Computed values

| formula | space group | case | functional | total spin magnetic moment of the cell [Bohr magnetons] | maximum spin magnetic moment on a single atom [Bohr magnetons] |
|---|---|---|---|---|---|
| BaLaF5 | C2/c, monoclinic | neutral antisite La on the Ba sublattice (LaBa), 28-atom host supercell | GGA-PBEsol | 1 | 0.250 |
| barium zinc pyrophosphate (BaZnP2O7) | P-1, triclinic | Sb substitutional on Zn (SbZn), site fraction 1/4 | WC | 1 | 0.659 |